Simulation summary

HSE06 run on MnGaGe in P4/nmm, -3.6% biaxial strain in the (100) plane finished: net magnetization = 1.24 Bohr magnetons per atom; vs expt.: unstrained MnGaGe (Cu2Sb type, P4/nmm): saturation moment per atom 0.553 μB
rev-vdW-DF2+SOC run on Rh2Cu3 in I4/mmm, pressurized to 16 GPa finished: D(E) averaged from about 0.2 eV below to about 0.2 eV above E_F = 1.258 states/eV per atom, maximum spin magnetic moment on a single atom = 0.210 Bohr magnetons, largest absolute orbital contribution to an atom's magnetic moment = 0.016 Bohr magnetons